formula  symmetry  method  result
Cu3Nb7O19  P6_3/m, #176  the Bethe-Salpeter equation (on r2SCAN's bands)  S1 exciton binding energy (BSE) 0.160 eV; energy spacing from the lowest singlet exciton (S1) to the first nondark one 0.000 meV
SrLaCuSi3  Cmmm, #65  DFT-r2SCAN  formation enthalpy -0.66 eV per atom
Cu2BeGeSe4  I-4, #82  DFT-HSE06  calculated minimum direct energy gap 1.45 eV
Zr4Zn2O  C2/m, #12  DFT-PBEsol  square-wire resistivity ρ (w = 8 nm, T = 300 K) 57.3 μΩ·cm
K5Hg2Te5  C2/m  r2SCAN+rVV10  bulk modulus K 20 GPa
Ti2Sn  P6_3/mmc, #194  r2SCAN+rVV10  bulk modulus K 120 GPa
Lu2BeC2  I4/mmm, #139  DFT-r2SCAN  formation enthalpy -0.45 eV per atom
Pr8Ru3Ir2  C2/m  r2SCAN, with independent particles  k (film, λ = 365 nm) 3.05; film RI at 365 nm 2.27
Sr4Cu2O7  P2_1/c, #14  r2SCAN+rVV10  mass per unit volume 5.52 g/cm³; energy relative to competing phases -37 meV/atom; cohesion energy 5.03 eV per atom
Hf2NiN  Cmcm  DFT-r2SCAN  mass per unit volume 12.79 g/cm³; energy relative to competing phases 91 meV/atom; cohesion energy 6.67 eV per atom; D(EF) 0.52 per eV per atom
LaSeS(10-2) slab  P2_1/c, #14  r2SCAN+rVV10  γ_surf 0.78 J/m²
PrThPd6  Fm-3m, #225  DFT-r2SCAN  reflectance difference between polarizations at 633 nm 0 points; ⟨ε2^inter⟩ (λ = 800–2500 nm) 0.499; average 700–1350 nm optical absorption per particle volume for a small spherical nanoparticle in water 2.2 μm² per μm³; average 400–700 nm optical absorption per particle volume for a small spherical nanoparticle in water 7.6 μm² per μm³